zinc-blende GaAs (space group F-43m, No. 216), (001) plane strained biaxially by -2%
functional: LDA
energy relative to the unstrained cell: 7.164 meV/atom
mean in-plane stress, positive in tension: -2.642 GPa

MnFePt6 (space group P4/mmm), +1.6% biaxial strain in the (100) plane, other dimensions held
functional: PET-OMat-S (machine-learned potential)
energy relative to the unstrained cell: 9.846 meV/atom
mean in-plane stress, positive in tension: 6.463 GPa

BaCaSi$_4$ (space group C222$_1$, No. 20), (010) in-plane biaxial strain of +2.25%, no out-of-plane cell relaxation
functional: SevenNet-0 (machine-learned potential)
energy relative to the unstrained cell: 8.047 meV/atom
mean in-plane stress, positive in tension: 2.298 GPa

TiSiC2 (space group P3m1), +1% biaxial strain in the (0001) plane
functional: r2SCAN
energy relative to the unstrained cell: 2.888 meV/atom
mean in-plane stress, positive in tension: 3.893 GPa

Cu$_2$InGaO$_4$ (space group C2/m, No. 12), under uniaxial strain of +2% in the [001] direction
functional: PET-OMAD-S (machine-learned potential)
energy relative to the unstrained cell: 2.438 meV/atom
uniaxial stress, positive in tension: 3.110 GPa

Li$_2$N$_2$S$_3$O$_3$ (space group C2, No. 5), under uniaxial strain of +1% in the [100] direction
functional: LDA
energy relative to the unstrained cell: 0.259 meV/atom
uniaxial stress, positive in tension: 0.644 GPa

Al$_2$PAs (space group R3m, No. 160), (0001) plane strained biaxially by +1%
functional: r2SCAN
energy relative to the unstrained cell: 2.452 meV/atom
mean in-plane stress, positive in tension: 1.822 GPa

Zn$_2$GeSiN$_4$ (space group P2$_1$, No. 4), (001) plane strained biaxially by +1%
functional: PBE
energy relative to the unstrained cell: 2.484 meV/atom
mean in-plane stress, positive in tension: 3.507 GPa

RbLiF$_2$ (space group C2/c, No. 15), under uniaxial strain of +0.8% in the [100] direction
functional: PBEsol
energy relative to the unstrained cell: 0.154 meV/atom
uniaxial stress, positive in tension: 0.405 GPa

NbW$_3$S$_8$ (space group Pmm2, No. 25), (010) plane strained biaxially by -0.5%
functional: PBE+D3(BJ)
energy relative to the unstrained cell: 0.862 meV/atom
mean in-plane stress, positive in tension: -1.467 GPa

YLuTa$_2$O$_8$ (space group C2, No. 5), (001) in-plane biaxial strain of +2.4%, no out-of-plane cell relaxation
functional: MACE-MPA-0 (machine-learned potential)
energy relative to the unstrained cell: 13.82 meV/atom
mean in-plane stress, positive in tension: 6.821 GPa

RuCo4Cu (space group C2/m), +2.4% uniaxial strain along [100], other dimensions held
functional: MACE-MPA-0 (machine-learned potential)
energy relative to the unstrained cell: 6.853 meV/atom
uniaxial stress, positive in tension: 7.587 GPa